Calculated properties

According to DFT (r2SCAN), a Ga dangling bond (backed by two As and one O) with Zn in place of the Ga near the interface of Al2O3 on cation-terminated In0.5Ga0.5As(001) (0.4 Å into the In0.5Ga0.5As from interface 1, the upper cation-terminated (001) face of In0.5Ga0.5As against Al2O3) (remark: one site in one model; shallow levels aren't counted) has a stable charge across the gap of In0.5Ga0.5As of 0.00 e.